## Sr2LuInTe4 [Cmmm], P2/m order with 62% unlike pairs
r2SCAN meta-GGA results
energy relative to the P2/m order with 46% unlike pairs: -63.30 meV/atom